Simulation summary

a Si dangling bond (backed by three Si) with added OH near the interface of Al2O3 on Si(001), 0.9 Å into the Si from interface 1, the upper (001) face of Si against Al2O3
functional: HSE06
remark: one site in one model; shallow levels aren't counted; a lower structure may be missing; the passivant also bonds to other atoms
stable charge across the gap of Si: 0.00 e

gas-phase elimination of the SiH3O⁻ anion from SiF(OSiH3)⁻ to leave SiF
functional: ωB97M-V//ωB97X-D3(BJ)
remark: not checked against measurements
dissociation energy at 0 K: 2.70 eV

Se-doped InP (F-43m, 7.3×10²⁰ cm⁻³, 3.7% of P sites substituted), periodic doping, neutral charge state, lattice vectors held at pristine r2SCAN+rVV10 values, SOC off
functional: LAK on r2SCAN geometries
remark: the same calculation in HSE06 missed its lab check; the sampled k-points may miss some valleys
optical effective mass of the electrons: 0.309 m_e
unscreened plasma energy: 1.80 eV

baddeleyite-type HfO2, vacancy–La complex (Vac_O–La_Hf), at the O site with 3 Hf neighbors (average distance 2.08 Å), spin moment 1 μB in the 0 charge state and 0 μB in the -1 charge state
functional: r2SCAN
remark: such barriers missed their lab check, and real ones can be far lower
classical capture barrier from the configuration-coordinate curves (electron capture at charge 0): 0.00 eV
Marcus capture barrier (electron capture at charge 0): 0.01 eV